First-principles data

LDA predicts that HfO2 (polar orthorhombic, No. 29) doped with Al and Ta on 12.5% and 12.5% of the cation sites respectively (zero stress, single Hf24Al4Ta4O64 SQS, homogeneous polarization switching via Pbcm, O ions crossing the cation planes) (remark: the same calculation in r2SCAN+rVV10 missed its lab check; real films switch at far lower fields) has an intrinsic coercive field from the path's steepest slope (forward) of 16.1 MV/cm and an intrinsic coercive field from the path's steepest slope (backward) of 15.6 MV/cm.